Relaxed structures from a DFT study of an O vacancy near the interface of ZrO2/SiO2 on Si(001)

They can include metastable forms and reference structures, such as a clean host or a free molecule. Learned potentials proposed many of the starting structures, and made any amorphous part.

A periodic cell (H4O129Si122Zr33), relaxed in HSE06:
288
Lattice="10.8885 0 0 0 10.8885 0 1.0815 -0.3679 38.1182" pbc="T T T"
O 2.867 2.714 0.175
O 8.328 8.107 0.235
Si 4.042 3.839 0.301
Si 9.473 9.258 0.292
Si 1.605 1.719 0.435
Si 2.012 7.043 0.375
Si 4.108 9.383 0.448
Si 7.207 6.968 0.514
Si 7.514 1.795 0.586
Si 9.182 3.568 0.641
Si 2.831 0.044 1.643
Si 0.252 8.134 1.562
Si 8.484 0.011 1.73
Si 5.678 2.771 1.676
Si 3.03 5.453 1.724
Si 8.307 5.379 1.822
Si 5.637 8.185 1.766
Si 0.109 2.75 1.871
Si 4.276 1.371 3.001
Si 9.789 6.786 3.018
Si 1.532 9.52 3.021
Si 1.566 4.151 3.083
Si 4.342 6.791 3.143
Si 7.038 9.565 3.067
Si 9.785 1.284 3.21
Si 6.927 4.096 3.181
Si 5.633 0.018 4.405
Si 2.931 2.733 4.395
Si 2.916 8.179 4.405
Si 8.408 8.158 4.388
Si 8.352 2.698 4.457
Si 0.218 5.479 4.457
Si 0.256 10.826 4.513
Si 5.643 5.457 4.555
Si 1.607 1.364 5.806
Si 6.984 1.355 5.802
Si 4.251 4.072 5.826
Si 9.736 4.082 5.793
Si 1.57 6.836 5.802
Si 7.059 6.828 5.823
Si 4.287 9.533 5.783
Si 9.736 9.489 5.818
Si 8.363 -0.011 7.135
Si 2.952 0.009 7.178
Si 0.214 2.719 7.152
Si 5.638 2.72 7.16
Si 8.394 5.44 7.182
Si 2.91 5.464 7.157
Si 0.207 8.149 7.184
Si 5.663 8.182 7.158
Si 4.314 1.369 8.546
Si 9.717 1.353 8.498
Si 1.561 4.106 8.513
Si 7 4.074 8.519
Si 4.295 6.801 8.514
Si 1.571 9.52 8.52
Si 7.028 9.538 8.526
Si 9.745 6.798 8.559
Si 5.693 0.014 9.893
Si 11.056 -0.03 9.85
Si 8.348 2.699 9.876
Si 2.953 2.776 9.859
Si 5.648 5.437 9.883
Si 11.098 5.433 9.908
Si 2.952 8.173 9.881
Si 8.367 8.167 9.9
Si 1.56 1.371 11.097
Si 9.684 4.077 11.222
Si 1.585 6.812 11.242
Si 6.987 6.806 11.246
Si 4.355 9.526 11.227
Si 7.025 1.35 11.312
Si 4.316 4.097 11.296
Si 9.706 9.528 11.289
Si 2.967 0.08 12.426
Si 11.058 2.646 12.459
Si 2.967 5.508 12.632
Si 8.337 5.454 12.601
Si 11.108 8.164 12.601
Si 8.328 -0.05 12.72
Si 5.675 2.721 12.682
Si 5.681 8.168 12.662
Si 1.529 4.034 13.735
Si 1.669 9.598 13.767
Si 4.275 1.307 13.958
Si 9.78 1.315 13.955
Si 9.729 6.81 13.96
Si 7.011 4.113 14.054
Si 4.256 6.906 14.085
Si 7.005 9.468 14.181
Si 2.618 2.512 15.098
Si 10.929 5.171 15.092
Si 0.558 0.175 15.183
Si 8.719 2.958 15.22
Si 3.279 8.768 15.242
Si 5.095 10.391 15.254
Si 5.856 5.753 15.355
Si 8.243 7.839 15.502
O 1.562 1.383 15.62
O 9.834 4.076 15.689
O 7.061 6.759 15.792
H 0.82 5.79 16.186
O 3.028 3.321 16.446
O 8.17 2.195 16.557
O 11.206 10.245 16.586
H 5.371 -0.071 16.656
O 2.496 8.659 16.712
O 5.144 5.385 16.773
O 8.907 8.089 16.994
Si 1.29 9.366 17.561
Si 2.575 3.386 17.997
O 6.468 3.519 17.971
Si 7.868 2.713 18.06
O 1.063 4.001 18.132
O 10.04 5.93 18.051
Si 5.317 4.63 18.182
Si 9.792 7.519 18.242
O 11.23 8.256 18.25
O 9.221 3.494 18.53
O 2.637 1.907 18.618
O 3.821 4.2 18.668
Si 10.496 4.509 18.698
O 1.967 10.266 18.722
O 7.507 1.495 19.032
O 5.933 5.546 19.367
Si 2.048 0.757 19.568
O 9.034 7.769 19.683
O 11.433 1.239 19.961
O 6.648 10.101 20.056
Si 7.533 0.56 20.335
O 10.701 4.734 20.276
O 9.115 0.245 20.571
O 2.926 0.589 20.91
Si 6.363 5.187 20.889
Si 10.393 1.02 21.153
O 7.811 4.546 21.177
Si 9.196 7.998 21.287
Zr 5.969 8.809 21.37
O 5.272 4.156 21.533
O 6.343 6.657 21.588
O 7.049 1.235 21.712
O 10.362 8.954 21.689
O 3.25 5.759 21.788
Zr 9.714 4.466 21.901
O 10.036 2.409 21.975
O 4.132 8.233 21.991
O 9.315 6.591 22.136
O 7.842 8.57 22.084
O 2.84 3.155 22.252
Si 3.886 4.365 22.304
O 1.542 7.681 22.271
O 11.072 0.287 22.432
Si 3.011 7.183 22.494
O 5.389 10.273 22.665
Zr 3.121 1.036 22.831
Zr 0.688 9.226 23.228
O 11.276 4.801 23.252
Zr 7.567 6.634 23.411
O 2.584 9.962 23.376
Zr 6.574 0.866 23.61
O 4.866 1.931 23.669
O 1.605 1.821 23.847
O 3.852 4.579 23.959
O 8.846 4.882 24.028
O 6.458 5.022 23.962
Zr 10.433 1.548 24.07
O 8.41 2.001 24.101
O 3.338 7.203 24.159
O 5.876 7.614 24.158
Zr 4.434 9.205 24.239
Zr 1.84 3.833 24.281
Zr 10.414 6.035 24.84
O 11.459 7.837 24.796
O 10.632 10.619 24.85
O 8.708 7.447 24.879
O 6.229 10.167 24.989
Zr 7.506 3.625 25.15
Zr 5.024 5.935 25.128
O 3.712 0.312 25.198
O 10.997 3.073 25.376
O 6.568 1.696 25.621
O 1.363 5.485 25.579
Zr 4.525 2.2 25.815
O 2.706 3.023 26.029
O 5.585 4.015 26.084
O 3.705 8.761 26.147
Zr 2.141 7.305 26.161
O 6.679 6.288 26.478
O 8.598 9.768 26.634
O 3.735 6.009 26.655
O 9.768 6.011 26.715
Zr 6.808 -0.226 26.866
Zr 8.298 7.59 26.891
Zr 10.518 10.425 26.916
O 1.463 0.785 26.994
O 7.981 3.763 27.047
O 1.284 9.129 27.02
Zr 3.023 10.471 27.034
O 9.917 1.461 27.156
Zr 0.943 2.737 27.297
O 4.704 0.917 27.465
O 6.488 8.845 27.698
Zr 6.494 4.921 28.036
O 9.983 7.949 28.137
O 1.925 6.891 28.238
O 7.259 1.149 28.305
O 10.374 3.941 28.33
Zr 8.889 2.498 28.531
O 2.221 3.853 28.476
O 4.888 3.709 28.649
Zr 3.368 5.49 28.698
O 8.024 6.195 28.684
Zr 9.956 5.889 28.892
O 5.2 6.408 29.036
O 2.802 9.698 29.019
O 10.616 10.344 29.016
Zr 0.838 8.536 29.135
Zr 5.605 1.89 29.35
O 0.88 1.891 29.471
Zr 5.795 8.355 29.549
O 7.3 3.472 29.556
O 5.415 10.505 29.801
O 3.744 1.507 30.043
Zr 2.363 2.976 30.344
O 11.036 6.987 30.274
O 9.246 1.882 30.431
O 7.405 8.257 30.55
Zr 10.889 0.514 30.728
Zr 3.611 10.38 30.673
O 9.559 4.668 30.938
O 0.944 9.396 31.038
O 4.459 8.519 31.08
O 5.87 2.499 31.42
Zr 7.933 3.267 31.561
O 1.926 0.903 31.776
O 1.108 3.787 31.802
Si 10.606 4.551 32.148
Si 7.72 8.458 32.119
O 3.572 3.5 32.15
O 7.09 4.957 32.267
Zr 11.166 7.931 32.324
O 9.885 0.098 32.435
O 2.449 7.245 32.386
O 9.183 7.914 32.39
O 7.456 10 32.5
Zr 2.543 5.235 32.608
Si 4.835 2.654 32.668
O 7.858 1.751 32.817
O 11.243 5.879 32.793
O 6.537 7.625 32.942
O 3.215 9.889 32.87
Si 8.427 0.277 33.102
O 4.213 1.202 33.051
O 4.763 5.992 33.141
Zr 4.093 8.004 33.142
Si 2.726 0.519 33.155
O 9.853 3.62 33.275
Si 6.407 5.976 33.281
O 5.421 3.342 34.027
O 11.204 8.738 34.136
O 1.919 0.806 34.489
O 2.456 5.24 34.567
O 8.291 0.094 34.724
O 7.212 5.867 34.695
Si 10.027 3.462 34.93
O 3.416 7.647 34.986
O 11.543 2.908 35.305
O 8.834 2.522 35.441
O 9.275 7.477 35.446
O 3.503 2.532 35.531
O 9.65 4.926 35.491
Si 1.974 1.953 35.643
Si 5.125 2.802 35.552
Si 2.456 6.477 35.612
Si 10.767 8.147 35.565
Si 7.843 1.269 35.737
O 6.233 1.596 35.675
Si 8.501 6.073 35.672
O 11.839 6.991 35.912
O 5.446 3.785 36.817
O 10.82 9.213 36.817
O 1.891 1.245 37.098
O 2.888 5.906 37.072
O 8.163 0.813 37.244
O 7.873 6.006 37.167
H 10.736 3.623 37.428
H 5.84 9.592 37.359
O 4.106 7.887 38.086

A periodic cell (H8O259Si244Zr66, charge +2), relaxed in HSE06:
577
Lattice="10.8885 10.8885 0 -10.8885 10.8885 0 1.0815 -0.3679 38.1182" pbc="T T T"
O -8.037 13.611 0.148
O 2.84 13.607 0.138
O -2.567 8.103 0.208
O -2.56 18.988 0.208
Si -1.433 9.264 0.293
Si -6.864 14.738 0.303
Si 4.014 14.733 0.281
Si -1.44 20.163 0.295
Si 1.596 1.726 0.44
Si 2.001 7.054 0.397
Si 4.104 9.38 0.449
Si -3.686 6.971 0.528
Si -6.773 9.404 0.473
Si 1.599 12.596 0.45
Si -3.677 17.852 0.523
Si 2.016 17.974 0.463
Si -1.721 3.569 0.634
Si -3.385 12.686 0.609
Si 7.48 12.689 0.588
Si -1.71 14.459 0.645
Si 0.241 8.149 1.571
Si 0.235 19.06 1.593
Si 3.02 5.457 1.735
Si -2.411 10.902 1.742
Si 2.835 10.933 1.653
Si 8.46 10.91 1.731
Si -8.058 10.953 1.658
Si -5.221 13.674 1.683
Si 5.656 13.678 1.676
Si 3.037 16.343 1.748
Si -2.578 5.383 1.826
Si -5.248 8.193 1.781
Si 5.636 8.184 1.765
Si -2.571 16.273 1.832
Si 0.097 2.761 1.869
Si 0.107 13.646 1.874
Si -1.102 6.793 3.021
Si -9.359 9.548 3.037
Si 1.527 9.531 3.026
Si -6.616 12.276 3.011
Si 4.27 12.27 3.005
Si -1.102 17.686 3.03
Si 1.554 4.156 3.088
Si 4.34 6.795 3.145
Si -3.852 9.571 3.081
Si 7.027 9.568 3.07
Si 1.561 15.043 3.093
Si -1.113 1.292 3.205
Si -3.971 4.11 3.179
Si -6.539 6.797 3.158
Si -1.103 12.179 3.214
Si -3.965 14.997 3.183
Si -7.975 8.19 4.41
Si -2.479 8.164 4.399
Si 2.913 8.187 4.407
Si -5.257 10.919 4.411
Si 5.63 10.917 4.408
Si -7.963 13.634 4.405
Si 2.929 13.628 4.406
Si -2.486 19.057 4.398
Si -2.544 2.709 4.454
Si 0.213 5.489 4.463
Si -10.639 10.846 4.523
Si 0.257 10.837 4.52
Si -2.538 13.596 4.458
Si 0.217 16.378 4.465
Si -5.24 5.467 4.568
Si 5.642 5.468 4.56
Si -1.158 4.092 5.793
Si 4.252 4.084 5.829
Si -3.827 6.836 5.832
Si 1.57 6.844 5.803
Si 7.056 6.837 5.828
Si -6.601 9.545 5.785
Si -1.148 9.498 5.822
Si 4.285 9.544 5.783
Si -9.285 12.266 5.813
Si -3.903 12.254 5.805
Si 1.607 12.26 5.813
Si 6.983 12.252 5.802
Si -1.155 14.98 5.794
Si 4.254 14.969 5.83
Si 1.571 17.734 5.805
Si -1.152 20.388 5.821
Si -2.522 10.887 7.138
Si 8.365 10.889 7.138
Si 0.213 2.733 7.156
Si -2.491 5.449 7.19
Si 2.912 5.475 7.161
Si -5.224 8.194 7.162
Si 0.212 8.159 7.19
Si 5.662 8.194 7.161
Si -7.936 10.909 7.182
Si 2.954 10.906 7.185
Si -5.249 13.619 7.163
Si 0.215 13.619 7.155
Si 5.641 13.617 7.166
Si -2.494 16.339 7.186
Si 2.914 16.363 7.161
Si 0.209 19.049 7.188
Si -1.17 1.365 8.499
Si -3.885 4.083 8.522
Si 1.563 4.118 8.514
Si -6.59 6.813 8.515
Si 4.298 6.813 8.515
Si -9.314 9.531 8.522
Si -3.857 9.549 8.526
Si 1.576 9.529 8.524
Si 7.03 9.549 8.525
Si -6.572 12.268 8.547
Si -1.169 12.252 8.498
Si 4.318 12.266 8.55
Si -3.886 14.972 8.52
Si 1.564 15.005 8.512
Si -1.139 6.808 8.562
Si -1.141 17.697 8.559
Si 2.957 2.787 9.86
Si -5.235 5.449 9.885
Si 0.217 5.446 9.913
Si 5.652 5.449 9.885
Si -7.932 8.184 9.883
Si -2.517 8.18 9.903
Si 2.958 8.183 9.886
Si 8.371 8.18 9.901
Si -5.19 10.913 9.895
Si 0.173 10.871 9.851
Si 5.7 10.912 9.897
Si 11.061 10.872 9.851
Si -2.537 13.599 9.878
Si 8.353 13.6 9.881
Si 2.957 13.675 9.86
Si 0.216 16.334 9.908
Si 1.567 1.381 11.096
Si 1.567 12.269 11.095
Si -1.196 4.089 11.222
Si -3.895 6.82 11.244
Si 1.593 6.823 11.247
Si 6.994 6.818 11.242
Si -6.526 9.534 11.225
Si 4.365 9.531 11.228
Si -1.196 14.976 11.216
Si 1.591 17.712 11.243
Si 4.321 4.108 11.295
Si -1.177 9.542 11.289
Si 9.711 9.541 11.287
Si -3.856 12.248 11.311
Si 7.033 12.249 11.312
Si 4.321 14.997 11.294
Si -7.915 10.977 12.425
Si 2.977 10.979 12.422
Si 0.182 2.658 12.457
Si 0.178 13.545 12.454
Si -2.542 5.471 12.599
Si 2.974 5.518 12.636
Si 0.226 8.179 12.603
Si -2.54 16.357 12.594
Si 2.973 16.409 12.632
Si 0.225 19.066 12.602
Si -5.199 8.181 12.663
Si 5.692 8.175 12.666
Si -2.551 10.853 12.724
Si 8.339 10.852 12.722
Si -5.206 13.621 12.681
Si 5.684 13.624 12.681
Si 1.538 4.045 13.735
Si 1.535 14.935 13.726
Si -9.213 9.608 13.767
Si 1.681 9.608 13.763
Si 4.286 12.209 13.949
Si 9.795 12.215 13.95
Si -3.866 4.129 14.047
Si -1.151 6.825 13.959
Si -6.604 12.206 13.952
Si -1.095 12.215 13.953
Si -3.861 15.012 14.04
Si -1.152 17.709 13.956
Si -6.626 6.92 14.082
Si 4.268 6.911 14.087
Si -3.876 9.483 14.18
Si 7.017 9.481 14.178
Si 2.628 2.521 15.095
Si 0.05 5.184 15.089
Si 2.628 13.414 15.085
Si 0.051 16.07 15.088
Si 0.571 0.191 15.184
Si -2.153 2.974 15.208
Si -7.601 8.779 15.24
Si 3.298 8.78 15.23
Si 5.109 10.409 15.248
Si 0.577 11.081 15.179
Si -2.154 13.863 15.214
Si -5.016 5.77 15.347
Si 5.879 5.754 15.349
Si -5.785 10.406 15.254
Si 8.25 7.847 15.499
Si -2.636 7.854 15.502
O 1.572 1.398 15.637
O 1.574 12.291 15.633
O -1.043 4.09 15.701
O -1.041 14.977 15.701
O -3.814 6.773 15.807
O 7.072 6.768 15.806
H 0.828 5.806 16.183
H 0.832 16.691 16.18
O 3.055 3.328 16.444
O 3.051 14.237 16.426
O 8.183 13.097 16.546
O 0.334 10.255 16.581
O -2.716 13.11 16.555
O 0.325 21.144 16.588
O 2.522 8.666 16.706
H -5.509 10.834 16.656
H 5.381 10.834 16.651
O 2.504 19.549 16.713
O 5.194 5.344 16.772
O 5.164 16.279 16.767
O -1.971 8.107 17.001
O -1.973 18.985 16.997
Si 1.312 9.371 17.539
Si 1.299 20.261 17.552
Si 2.592 3.399 17.985
Si 7.882 13.608 18.043
Si 2.599 14.292 17.971
O 6.474 14.402 17.983
O 1.077 4.011 18.117
O -0.844 5.944 18.056
Si -2.989 13.597 18.066
O -4.415 14.362 18.058
O 1.087 14.899 18.131
O -0.826 16.828 18.056
Si -1.07 7.537 18.229
O 0.372 8.259 18.24
Si -5.551 15.501 18.189
Si 5.331 15.523 18.168
Si -1.083 18.415 18.233
O 0.349 19.16 18.261
O -1.661 3.505 18.536
O -1.646 14.395 18.538
O -8.243 12.812 18.62
O 2.668 12.807 18.581
O 3.833 4.21 18.674
Si -0.379 4.516 18.673
O -8.912 10.271 18.72
O 1.979 10.272 18.711
O 3.836 15.102 18.665
Si -0.368 15.405 18.685
O -3.267 12.354 19.038
O 7.538 12.385 19.019
O -4.936 5.546 19.361
O 5.956 5.547 19.369
Si -8.838 11.655 19.547
Si 2.071 11.663 19.521
O -1.792 7.806 19.695
O -1.843 18.643 19.686
O 0.544 1.245 19.949
O 0.572 12.165 19.934
O 6.668 10.105 20.047
O -4.164 10.106 20.084
O -0.165 4.732 20.259
Si 7.534 11.462 20.324
O -0.164 15.621 20.275
Si -3.285 11.458 20.36
O 9.108 11.139 20.602
O -1.712 11.147 20.679
Si -4.532 5.188 20.883
O -7.965 11.487 20.9
O 2.949 11.498 20.871
Si -4.503 16.058 20.882
Si -0.489 1.027 21.141
O -3.075 4.588 21.222
Si -0.407 11.934 21.169
O -3.05 15.432 21.195
Si -1.645 8.025 21.29
Zr -4.893 8.805 21.348
Zr 6.001 8.777 21.32
Si -1.673 18.875 21.281
O -5.6 15.031 21.527
O 5.259 15.042 21.52
O 6.353 6.633 21.6
O -4.563 6.663 21.576
O -3.814 12.15 21.718
O 7.022 12.152 21.691
O -0.524 19.852 21.684
O 3.261 5.763 21.772
O -0.534 9.024 21.761
O 3.252 16.66 21.776
Zr -1.145 4.472 21.872
Zr -1.144 15.369 21.889
O -0.844 2.411 21.977
O 4.164 8.233 22.01
O -6.745 8.254 21.99
O -0.787 13.305 22.019
O -1.5 6.611 22.132
O -3.027 8.542 22.079
O 7.855 8.538 22.077
O 2.847 3.161 22.242
O 2.791 14.057 22.218
O -1.535 17.477 22.154
Si 3.9 4.368 22.282
O 1.568 7.712 22.257
Si 3.859 15.246 22.266
O 1.55 18.585 22.257
O 0.203 0.295 22.419
O 0.397 11.251 22.421
Si 3.029 7.185 22.483
Si 3.019 18.089 22.469
O 5.501 10.196 22.662
O -5.464 10.271 22.654
Zr -7.765 11.935 22.802
Zr 3.031 11.96 22.778
O 0.405 4.806 23.238
Zr 0.737 9.247 23.238
Zr 0.696 20.133 23.203
Zr -3.273 6.627 23.346
O 0.411 15.692 23.295
O -8.287 9.971 23.373
O 2.646 9.983 23.388
Zr -3.311 17.508 23.403
Zr -4.297 11.758 23.599
Zr 6.552 11.752 23.574
O 4.804 12.754 23.64
O -6.015 12.806 23.671
O 1.611 1.826 23.835
O 3.864 4.581 23.94
O -4.404 5.012 23.9
O 3.857 15.445 23.936
Zr -0.45 1.547 24.047
O -2.024 4.875 24.013
O 1.655 12.784 23.98
O -2.028 15.763 24.04
O -4.414 15.893 23.956
O -4.981 7.611 24.115
Zr -0.415 12.484 24.079
O -2.443 12.895 24.122
O 8.403 12.864 24.1
O 3.348 18.094 24.14
O 3.347 7.197 24.152
O 5.894 7.59 24.183
Zr -6.435 9.213 24.212
Zr 4.467 9.183 24.214
Zr 1.856 3.834 24.258
Zr 1.856 14.782 24.349
Zr -0.463 6.033 24.822
O 0.58 7.847 24.789
O 10.645 10.625 24.849
O -0.24 10.655 24.831
O 0.569 18.734 24.78
O -2.178 7.435 24.86
Zr -0.494 16.924 24.859
O -2.171 18.322 24.894
O -4.654 10.159 24.984
O 6.198 10.173 25.014
Zr 5.09 16.822 25.025
Zr 5.036 5.916 25.114
Zr 7.519 14.496 25.113
O -7.169 11.191 25.214
Zr -3.368 14.508 25.156
O 3.667 11.243 25.285
O 0.11 3.069 25.36
O 0.114 13.996 25.446
O 1.373 5.486 25.566
O -4.308 12.572 25.62
O 6.525 12.596 25.594
O 1.354 16.407 25.628
Zr -6.354 13.074 25.813
Zr 4.507 13.065 25.815
O 2.715 3.018 26.004
O 5.611 14.92 26.03
Zr 2.147 7.317 26.14
O -7.166 8.753 26.137
O 3.702 8.772 26.136
O -5.296 14.891 26.075
Zr 2.128 18.26 26.089
O 2.719 14.038 26.221
O -4.216 6.289 26.459
O 6.707 6.251 26.473
O 3.744 16.867 26.535
O 3.754 6.028 26.648
O -2.278 9.759 26.625
O -1.136 5.987 26.694
O 8.615 9.748 26.651
O -1.129 16.87 26.736
Zr -2.588 7.58 26.865
Zr 8.301 7.556 26.905
Zr -0.363 10.439 26.903
Zr 10.532 10.425 26.914
Zr 6.814 10.624 26.869
Zr -4.074 10.652 26.855
O 1.483 0.775 27.015
O -2.892 3.732 27.024
O 1.274 9.139 27.018
Zr -7.839 10.465 27.04
O 1.467 11.697 27.043
O 1.287 20.006 27.014
Zr 3.019 10.461 27.056
O -2.9 14.622 27.064
O 9.94 12.342 27.171
O -0.953 12.361 27.171
Zr 0.944 2.721 27.255
Zr 0.924 13.635 27.33
O -6.17 11.778 27.471
O 4.715 11.806 27.494
O -4.407 8.84 27.701
O 6.507 8.805 27.693
Zr -4.344 4.876 27.974
Zr -4.395 15.778 28.034
O -0.924 7.902 28.134
O 1.891 6.873 28.193
O 2.011 17.768 28.189
O -0.886 18.78 28.182
O -0.504 3.917 28.329
O -3.634 12.012 28.32
O 7.262 12.027 28.288
Zr 3.432 16.316 28.349
O -0.509 14.797 28.368
O 2.24 3.757 28.459
Zr -2.027 13.357 28.548
Zr 8.903 13.364 28.548
O 4.897 14.564 28.537
Zr 3.346 5.461 28.641
O -5.984 14.54 28.614
O -2.891 6.17 28.673
O -2.878 17.068 28.705
Zr -0.95 5.862 28.876
O 2.171 14.808 28.858
Zr -0.948 16.746 28.931
O -5.802 6.372 29.009
O 5.205 6.364 28.995
O -8.079 9.663 29.023
O -0.342 10.286 29.002
O 10.639 10.307 29.017
Zr 0.805 8.494 29.131
O 2.764 9.661 29.055
Zr 0.86 19.379 29.132
Zr 5.607 12.762 29.305
Zr -5.304 12.755 29.36
O 0.874 1.871 29.538
Zr -5.156 8.345 29.529
Zr 5.82 8.269 29.536
O 0.812 12.669 29.496
O 7.285 14.329 29.537
O -3.59 14.344 29.578
O 5.438 10.449 29.765
O -5.507 10.474 29.821
O 3.723 12.345 30.045
O -7.183 12.383 30.038
O 0.134 6.928 30.256
O 0.242 17.784 30.274
Zr 2.327 2.961 30.366
O 9.227 12.724 30.432
O 2.862 5.102 30.524
O 7.42 8.217 30.549
O -1.676 12.728 30.451
Zr 2.214 13.593 30.452
O -3.573 8.199 30.561
Zr 3.683 10.302 30.656
Zr -7.313 10.361 30.694
Zr 10.879 11.355 30.748
Zr -0.135 11.271 30.758
O -1.366 4.619 30.938
O -1.323 15.549 30.965
O 0.946 20.232 31.042
O -6.467 8.485 31.099
O 4.476 8.453 31.067
O 0.833 9.341 31.053
O -5.059 13.375 31.421
O 5.848 13.35 31.382
Zr -2.983 14.122 31.588
Zr 7.913 14.122 31.568
O 1.931 0.842 31.781
O 1.048 3.685 31.846
O 1.756 11.811 31.802
O 1.162 14.78 31.803
O 3.638 14.59 31.912
Si -3.25 8.391 32.132
Si 7.721 8.42 32.12
O 3.501 3.389 32.23
Si -0.321 4.486 32.155
Si -0.288 15.448 32.186
O -3.889 4.898 32.275
Zr 0.207 7.868 32.344
O -3.811 15.812 32.284
O 2.48 17.99 32.341
Zr 0.277 18.784 32.347
O 2.402 7.235 32.438
O -1.787 7.839 32.386
O -1.126 10.873 32.441
O -1.688 18.776 32.357
O -3.542 9.923 32.537
O 7.455 9.961 32.5
O 9.874 10.96 32.451
Zr 2.508 5.19 32.642
Si 4.784 13.623 32.576
Si -6.08 13.473 32.693
O 0.33 5.819 32.779
O 3.231 9.923 32.81
O -3.092 12.58 32.81
O 7.825 12.599 32.798
O 6.553 7.586 32.944
O -7.729 9.815 32.898
O 4.029 12.237 32.945
Zr 2.536 16.097 32.896
O 0.325 16.749 32.914
O -4.443 7.552 32.952
O -6.661 11.986 33.038
Zr -6.79 7.975 33.147
Si -2.571 11.096 33.131
Si 8.409 11.136 33.112
Si 2.644 11.399 33.133
O 4.748 5.979 33.157
Zr 4.046 7.966 33.171
Si -8.173 11.354 33.178
O -1.114 3.597 33.283
Si -4.532 5.903 33.331
Si 6.395 5.949 33.299
O -1.017 14.441 33.261
O 4.7 16.817 33.252
O -5.477 14.176 34.031
O 5.31 14.249 33.983
O 0.256 8.716 34.123
O 0.318 19.579 34.146
O 1.903 0.78 34.496
O 1.879 11.615 34.501
O 2.429 5.245 34.591
O -3.691 5.819 34.711
O -2.687 10.937 34.748
O 8.261 10.968 34.73
O -3.698 16.719 34.711
O 2.376 16.057 34.77
Si -0.897 3.439 34.943
Si -0.89 14.298 34.935
O 3.389 7.649 35.004
O 3.341 18.489 34.964
O 0.622 2.879 35.282
O 0.625 13.729 35.292
O -1.649 7.458 35.439
O -2.097 13.366 35.408
O 8.79 13.397 35.44
O -1.639 18.337 35.424
O 3.473 2.524 35.51
O -1.252 4.909 35.495
O 3.45 13.377 35.492
Si 5.069 13.674 35.524
O -1.26 15.774 35.463
Si 1.949 1.937 35.648
Si 2.424 6.477 35.642
Si -0.164 8.144 35.573
O 6.188 12.48 35.597
Si -5.793 13.677 35.573
Si -0.165 19.033 35.589
Si -2.404 6.05 35.697
Si 7.796 12.147 35.737
O -4.699 12.46 35.713
Si 1.937 12.77 35.658
Si -2.402 16.928 35.682
Si 2.406 17.388 35.733
Si -3.093 12.128 35.768
O 0.917 6.993 35.905
O 0.901 17.884 35.984
O -0.099 9.22 36.806
O -5.468 14.683 36.809
O 5.396 14.662 36.775
O -0.117 20.125 36.807
O 1.876 1.236 37.1
O 2.855 5.914 37.093
O 1.877 12.079 37.11
O -3.035 5.992 37.183
O 8.082 11.711 37.249
O 2.873 16.828 37.161
O -3.008 16.865 37.178
O -2.733 11.694 37.262
H -0.169 3.624 37.418
H -5.049 9.604 37.374
H 5.827 9.589 37.354
H -0.173 14.509 37.421
O -6.783 7.912 38.107
O 4.099 7.887 38.08
